Simulation summary

Task: estimate the AM05 result for ZnNiPtAl [I-4m2].
Answer: density of states within about 0.2 eV of the Fermi level 0.313 states/eV per atom and mean Fermi velocity 7.629 10⁵ m/s

Task: estimate the HSEsol result for PtNi5 [P-6m2] (-1.5% biaxial strain in the (0001) plane).
Answer: density of states within about 0.2 eV of the Fermi level 0.340 states/eV per atom, spin polarisation near the Fermi level -35.01 % and largest spin moment on one atom 1.114 μB

Task: estimate the BLYP result for InAuSc2 [P4/mmm] (at 0.5 GPa).
Answer: density of states within about 0.2 eV of the Fermi level 0.844 states/eV per atom

Task: estimate the r2SCAN+rVV10 result for Rh3Ir [I4/mmm].
Answer: density of states within about 0.2 eV of the Fermi level 1.126 states/eV per atom and mean Fermi velocity 5.199 10⁵ m/s

Q: What does SG4 give for GaAg8 [I4/mmm]?
A: The density of states within about 0.2 eV of the Fermi level is 0.278 states/eV per atom.

Q: What does LDA give for CrSi2 [I4/mmm]?
A: The density of states within about 0.2 eV of the Fermi level is 0.096 states/eV per atom.

Q: What does r2SCAN give for InNi2 [Fd-3m] (constrained to the Cu2In lattice)?
A: The density of states within about 0.2 eV of the Fermi level is 1.162 states/eV per atom, the spin polarisation near the Fermi level is -56.93 % and the largest spin moment on one atom is 0.325 μB.

Q: What does r2SCAN give for cubic Laves phase Zn2Mg?
A: The density of states within about 0.2 eV of the Fermi level is 0.208 states/eV per atom, the Drude plasma energy (mean over directions) is 6.331 eV and the resistivity times mean free path, ρλ (mean over directions) is 15.10 10⁻¹⁶ Ω m².

Q: What does optB86b-vdW give for Cd2PbSeTe2 [P3m1] (constrained to the PbGe2SeTe2 lattice)?
A: The density of states within about 0.2 eV of the Fermi level is 0.175 states/eV per atom.

Q: What does rev-vdW-DF2 give for Ga2NiBa [R-3m] (constrained to the BaIrGa2 lattice)?
A: The density of states within about 0.2 eV of the Fermi level is 0.814 states/eV per atom and the mean Fermi velocity is 4.067 10⁵ m/s.

Q: What does LAK give for Pd3Pt3Ge2Si [Amm2]?
A: The density of states within about 0.2 eV of the Fermi level is 0.238 states/eV per atom.

Q: What does r2SCAN give for SnHgCu2Se2Te2 [Fmm2] (+0.5% axial strain in the [010] direction)?
A: The density of states within about 0.2 eV of the Fermi level is 0.085 states/eV per atom, the energy relative to the unstrained cell is 0.123 meV/atom and the uniaxial stress, positive in tension is 0.268 GPa.

Task: estimate the r2SCAN+rVV10 result for GaHf2C [R-3m].
Answer: density of states within about 0.2 eV of the Fermi level 0.251 states/eV per atom and mean Fermi velocity 6.721 10⁵ m/s

Task: estimate the PBEsol result for Sn2FeMnLa [I-4m2] (remark: not the ground state).
Answer: density of states within about 0.2 eV of the Fermi level 1.061 states/eV per atom, spin polarisation near the Fermi level -20.15 % and largest spin moment on one atom 3.217 μB

Task: estimate the BEEF-vdW result for PdNiIn2 [Fm-3m].
Answer: density of states within about 0.2 eV of the Fermi level 0.426 states/eV per atom, mean Fermi velocity 8.389 10⁵ m/s, shear modulus (Hill average) 28.50 GPa, Young's modulus (Hill average) 78.24 GPa, elastic constant C11 121.6 GPa and elastic constant C12 92.92 GPa

Task: estimate the r2SCAN result for CrMo2VO6 [R3] (at 2 GPa).
Answer: density of states within about 0.2 eV of the Fermi level 0.437 states/eV per atom

Q: What does PBEsol give for CaZnAl4 [F-43m] (on the lattice of CaMgAl4)?
A: The density of states within about 0.2 eV of the Fermi level is 0.476 states/eV per atom, the Drude plasma energy (mean over directions) is 6.054 eV and the resistivity times mean free path, ρλ (mean over directions) is 11.33 10⁻¹⁶ Ω m².

Q: What does HSE06 give for ZnNb2 [I4/mcm]?
A: The density of states within about 0.2 eV of the Fermi level is 0.581 states/eV per atom.

Q: What does r2SCAN give for Au3Pt2 [R-3m] (+1% biaxial strain parallel to (0001))?
A: The density of states within about 0.2 eV of the Fermi level is 0.443 states/eV per atom, the energy relative to the unstrained cell is 2.744 meV/atom and the mean in-plane stress, positive in tension is 2.369 GPa.

Task: estimate the WC result for ZrIn2Al [I4/mmm].
Answer: density of states within about 0.2 eV of the Fermi level 0.348 states/eV per atom and mean Fermi velocity 6.272 10⁵ m/s

Task: estimate the r2SCAN result for HfZr2VN4 [P3m1].
Answer: density of states within about 0.2 eV of the Fermi level 0.511 states/eV per atom

Task: estimate the mBEEF result for Al4MgSr [P6/mmm] (-2% axial strain in the [11-20] direction).
Answer: density of states within about 0.2 eV of the Fermi level 0.400 states/eV per atom

Q: What does HSE12s give for V2TaSiC4 [P3m1] (at 4.5 GPa)?
A: The density of states within about 0.2 eV of the Fermi level is 0.159 states/eV per atom.

Q: What does LDA give for Si3C [Imm2] (constrained to the Ge3C lattice)?
A: The density of states within about 0.2 eV of the Fermi level is 0.103 states/eV per atom.